Simulation summary

At the SOGGA level, neutral Sn_Sb in La3SnSb2 [Immm, orthorhombic] (30-atom cell) shows a density of states N(E) averaged over approximately EF ± 0.4 eV of 0.685 states/eV per atom.